Calculated properties

| Compound | System | Functional | Average of the two in-plane normal stresses at the normal-stress maximum, tension positive [GPa] | Boundary-plane shear stress at maximum normal stress [GPa] |
|---|---|---|---|---|
| Σ17 (410)[001] symmetric tilt grain boundary in fcc Cu | pulled along its normal at 0 K with the lateral lattice held, 54-site bicrystal 3.6 Å across at its narrowest with boundaries 12 Å apart, 450 eV cutoff | r²SCAN | 10.5 | 0.0 |